Computed values

Au3GaSn in P21/m, (010) surface, 8.4 Å film by AM05 (remark: doubtful: it includes the strain energy of another functional's geometry) → surface energy σ 0.95 J/m^2
monoclinic CaKBrI2(010) surface in P21/m, d_slab = 4.6 Å by DFT (LDA) (remark: doubtful: it includes the strain energy of another functional's geometry) → surface energy σ 0.24 J/m^2